ErRuSi(001) surface [Pnma, no. 62], terminated by Er over Si
functional: DFT-r2SCAN
Δz of surface Er (positive away from the slab center): -0.07 Å

Rh2Al5(0001) surface [P6_3/mmc, no. 194], terminated by half a layer of Al over 3 Al
functional: DFT-r2SCAN
Δz of surface Al (positive away from the slab center): -0.09 Å

hexagonal sodium phosphide(0001) surface [P6_3/mmc, no. 194], terminated by Na over NaP
functional: DFT-r2SCAN
Δz of surface Na (positive away from the slab center): -0.07 Å

Ba2PdAs2(100) surface [C2/m, no. 12], terminated by Ba over As
functional: r2SCAN+rVV10
Δz of surface Ba (positive away from the slab center): -0.40 Å